We ran r²SCAN+rVV10 on r²SCAN geometries on one impact of a neutral 15 eV Ar atom on unpassivated a-Al₂O₃ (incident along the normal, aimed at a point 0.1 Å from the highest Al atom, on a line that passes 0.10 Å from Al 0.5 Å below the top and 1.69 Å from O at the top, slab at 0 K, at the moment of the greatest force on the projectile) (remark: not checked against measurements; one trajectory, not a mean; a learned potential made the glass) and found that its potential energy U, with U = 0 for the slab at rest and the projectile infinitely far away is 8.30 eV.

We ran r²SCAN on one impact of a neutral 25 eV He atom on bare W(100) slab (normal incidence, impact parameters 1.16 Å and 1.63 Å to two topmost W atoms, T = 0 K, at maximum force on the projectile) (remark: not checked against measurements; one trajectory, not a mean) and found that its potential energy U, with U = 0 for the slab at rest and the projectile infinitely far away is 22.20 eV.

We ran r²SCAN+rVV10 on r²SCAN geometries on one impact of a neutral 15 eV Ar atom on rearranged form of amorphous SiO2 with F (incident along the normal, aimed at a point 0.1 Å from the highest atom, which is F, on a line that passes 0.10 Å from F 0.8 Å above the top and 1.02 Å from Si 0.4 Å below the top, slab at 0 K, at the moment of the greatest force on the projectile) (remark: not checked against measurements; one trajectory, not a mean; a learned potential made the glass) and found that its potential energy U, with U = 0 for the slab at rest and the projectile infinitely far away is 6.34 eV.

We ran r²SCAN+rVV10 on r²SCAN geometries on one impact of a neutral 25 eV Cl atom on Si(100)-(2×1) with Br-saturated dimers (1 Br on each dimer Si) (normal incidence, impact parameter 0.93 Å to Br (2.1 Å above the top) and 0.70 Å to Si (at the top), slab at 0 K, at the instant of peak force on the projectile) (remark: not checked against measurements; one trajectory, not a mean) and found that its potential energy U, with U = 0 for the slab at rest and the projectile infinitely far away is 10.76 eV.